DFT results

Compound, Case, Functional, Hirshfeld charge on the Sb atom [e], Least positive Hirshfeld charge on one isocyanato ligand [e], Most positive Hirshfeld charge on one isocyanato ligand [e], Hirshfeld spin population on the Sb atom, Lowest Hirshfeld spin population on one isocyanato ligand, Highest Hirshfeld spin population on one isocyanato ligand
gaseous Sb(NCO)3⁻, "doublet, anion of: tris(isocyanato)antimony", ωB97X-D3(BJ), 0.43, -0.55, -0.35, 0.80, 0.06, 0.08